First-principles data

MoSi6W2 (C222), (001) facet, slab thickness = 19.9 Å | DFT-PBE | workfunction: 4.2 eV
LaTe3, Br substituting for Te (4-fold site) in a sheet, 1 in 24 | DFT (LDA) | workfunction: 5.7 eV
CrB-type niobium monoboride, (001) facet, slab thickness = 6.3 Å | DFT-r2SCAN | workfunction: 3.5 eV [lab value: NbB (Cmcm): work function 3.61 eV (298 K)]
LaCu2 (P6/mmm), (11-20) surface, 4.3 Å film | DFT-PBEsol | workfunction: 3.6 eV
PtInGa (F-43m), (110) surface, 6.5 Å film | revPBE | workfunction: 4.1 eV
AgCo (P-6m2), (11-20) facet, slab thickness = 8.0 Å | DFT-PBEsol | workfunction: 4.3 eV
antimony telluride (Sb2Te3) (Immm), (100) facet, slab thickness = 6.5 Å | DFT-PBEsol | workfunction: 4.7 eV [lab value: Sb2Te3 (R-3m): work function 4.45 eV]
VTaC2 (P4/mmm), (110) surface, 8.6 Å film | DFT-PBEsol | workfunction: 3.9 eV